## WTiZr2S8 [C2/m]
r2SCAN+D3(BJ)-ATM results
calculated band gap: 0.00 eV

## TaNbAsP [Pmm2], -2% (001) biaxial strain
DFT (LDA) results
calculated band gap: 0.00 eV